aminated monoclinic HfO2(001), with 3.8 bridging NH2 and 3.8 bridging OH per nm², gain peak (mostly the umbrella of CH3 bonded to Si) in the infrared difference spectrum (after less before, reacting groups only, field normal to the surface, 20 cm-1 line width) of the step N-H* + SiMe3(NMe2) → N-SiMe3* + HNMe2, 1.1 nm² cell / r2SCAN+rVV10 (remark: not checked against measurements; the product may have lower forms) / infrared intensity gained (per cell, as that of one line of the same height) 12 km/mol
amorphous InGaZnO4 with 6.9 OH per nm², gain peak (mostly the bend of OH bonded to Al and In) in the infrared difference spectrum (after less before, reacting groups only, field normal to the surface, 20 cm-1 line width) of the step O-AlCl2* + H2O → O-AlCl(OH)* + HCl (earlier: AlCl3 monomer binds at O-H and loses Cl as HCl), 1.2 nm² cell / r2SCAN+rVV10 (remark: not checked against measurements; one small patch, and a learned potential made the glass; noisy force constants; the product may have lower forms) / infrared intensity gained (per cell, as that of one line of the same height) 6.1 km/mol
bare Mo(110) surface, gain peak (mostly the bend of CH bonded to two C and O) in the infrared difference spectrum (after less before, reacting groups only, field normal to the surface, 20 cm-1 line width) of the step AlMe2(OiPr) → AlMe(OiPr)* + Me*, slab model with a cell area of 1.1 nm² / r2SCAN+rVV10 (remark: not checked against measurements; the product may have lower forms) / infrared intensity gained (per cell, as that of one line of the same height) 5.0 km/mol
otherwise H-terminated Si(111), gain peak (mostly the symmetric Ge-H stretch of GeH3 bonded to Si) in the infrared difference spectrum (after less before, reacting groups only, field normal to the surface, 20 cm-1 line width) of the step Ge2H6(g) → GeH3* + GeH3* (at two neighbouring top atoms (bare Si and bare Si)), slab model with a cell area of 1.2 nm² / r2SCAN+rVV10 (remark: not checked against measurements; the product may have lower forms) / infrared intensity gained (per cell, as that of one line of the same height) 53 km/mol
Ir(111) covered by a quarter monolayer of fcc-hollow O in a (2×2) structure, gain peak (mostly the symmetric C-H stretch of CH3 bonded to C) in the infrared difference spectrum (after less before, reacting groups only, field normal to the surface, 20 cm-1 line width) of the step Ru(EtCp)2 → C14H17Ru* + H* (Ru(EtCp)2 dissociates at a C-H bond of an ethyl's CH3), slab model with a cell area of 1.0 nm² / r2SCAN+rVV10 (remark: not checked against measurements; the product may have lower forms) / infrared intensity gained (per cell, as that of one line of the same height) 1.6 km/mol
bare p(2x2) Ge(100) slab with buckled Ge–Ge dimers, gain peak (mostly the C-H stretch of CH3 bonded to N; the higher in wavenumber of 2 such) in the infrared difference spectrum (after less before, reacting groups only, field normal to the surface, 20 cm-1 line width) of the step Hf(NMe2)4 → Hf(NMe2)3* + NMe2*, slab model with a cell area of 1.3 nm² / r2SCAN+rVV10 (remark: not checked against measurements; the product may have lower forms) / infrared intensity gained (per cell, as that of one line of the same height) 4.5 km/mol
low-cristobalite SiO2(101) (single-silanol coverage: 4.9 nm⁻²), gain peak (mostly the O-H stretch of hydrogen-bonded OH bonded to Si) in the infrared difference spectrum (after less before, reacting groups only, field normal to the surface, 20 cm-1 line width) of the step B-O-H* + Hf(NMe2)4 → B-O-Hf(NMe2)3* + HNMe2 (earlier: BCl3 binds at O-H and loses Cl as HCl, then H2O replaces the grafted group's Cl with OH, releasing HCl (twice)), slab model with a cell area of 1.6 nm² / r2SCAN+rVV10 (remark: not checked against measurements; the product may have lower forms) / infrared intensity gained (per cell, as that of one line of the same height) 150 km/mol
β-Si3N4(0001) with 6.0 NH2 and 6.0 NH per nm², gain peak (mostly the bend of NH bonded to two Si) in the infrared difference spectrum (after less before, reacting groups only, field normal to the surface, 20 cm-1 line width) of the step N-H* + N-Hf(NH2)3* → (N)2Hf(NH2)2* + NH3 (earlier: HfCl4 binds at N-H and loses Cl as HCl, then NH3 replaces the grafted group's Cl with NH2, releasing HCl (three times)), 1.5 nm² cell / r2SCAN+rVV10 (remark: not checked against measurements; the product may have lower forms) / infrared intensity gained (per cell, as that of one line of the same height) 11 km/mol